Calculated properties

[r2SCAN on HSE06 geometries] anatase TiO2 [I41/amd], Cr on Ti's site, charge 0, spin 1, about C2v symmetry, nucleus: Cr with 6 O at 1.77 to 2.06 Å, part of the defect and with the most spin (remark: not checked against measurements): nuclear quadrupole coupling e²qQ/h of ⁵³Cr = 23.3 MHz